Computed values

## amorphous InGaZnO4 of low density (5.24 g/cm³), Ga atom (bonded to 4 O; 3.53 Å from the defect) at an O vacancy holding one H (charge +1; as H on metal; the missing O was bonded to 2 In and 2 Zn; nearest metals In at 2.2 Å, Zn at 2.3 Å, Zn at 3.2 Å, In at 3.3 Å and Ga at 3.5 Å)
LAK on r²SCAN geometries results
remark: such values missed their lab check; a learned potential made the glass; includes a lasting rearrangement of the glass
⁷¹Ga quadrupole coupling constant (C_Q): 16.8 MHz